DFT results

α-cristobalite SiO$_2$(101) with 4.9 Q³ silanols/nm², C atom (in a molecule with no bond to the surface; bonded to 3 H and O) of intact adsorbed Hf(MeCp)2Me(OMe), coverage 0.61 per nm² by r2SCAN ΔSCF on r2SCAN+rVV10 geometries (remark: not checked against measurements) → core-level C 1s binding-energy shift (relative to C bonded to 3 H and O in gaseous Hf(MeCp)2Me(OMe)) -0.16 eV, initial-state part of the C 1s shift (relative to C bonded to 3 H and O in gaseous Hf(MeCp)2Me(OMe)) 0.47 eV, final-state (screening) part of the C 1s shift (relative to C bonded to 3 H and O in gaseous Hf(MeCp)2Me(OMe)) -0.63 eV